Simulation summary

cesium hydrosulfide (CsSH) (I4/m, no. 87) by r²SCAN => electronic permittivity by r2SCAN 3.33
ZrLi₁₁As₅ (Cm, no. 8) by r²SCAN => electronic permittivity by r2SCAN 7.68
ZnTiN2 (Pna21) by r²SCAN => electronic permittivity by r2SCAN 7.24
MgZn4Se5 (I-4) by r²SCAN => electronic permittivity by r2SCAN 5.88
ZnCd₂MgTe₄ (I4̄, no. 82) by r²SCAN => electronic permittivity by r2SCAN 6.82
Cs(H2SeO3)(HSeO3) (P1) by r²SCAN => electronic permittivity by r2SCAN 2.95
MgY₂Se₄ spinel by r²SCAN => electronic permittivity by r2SCAN 5.57
ZnBaGeSe₄ (Ama2, no. 40) by r²SCAN => electronic permittivity by r2SCAN 5.50
Cd₃Mg₂TeS₄ (I4̄m2, no. 119) by r²SCAN => electronic permittivity by r2SCAN 5.18
SrGeTeO₆ (P312, no. 149) by r²SCAN => electronic permittivity by r2SCAN 3.22
Ti₃O₃N₂ (Cmcm, no. 63) by r²SCAN => electronic permittivity by r2SCAN 7.72
CaCuSF (P4/nmm) by r²SCAN => electronic permittivity by r2SCAN 5.14
WMg₃N₄ (Pmn2₁, no. 31) by r²SCAN => electronic permittivity by r2SCAN 4.57
AlYCO (P6₃mc, no. 186) by r²SCAN => electronic permittivity by r2SCAN 6.73
CaMgO2 (Pmmn) by r²SCAN => electronic permittivity by r2SCAN 3.37
Bi₂OS₂ (P4/nmm, no. 129) by r²SCAN => electronic permittivity by r2SCAN 13.33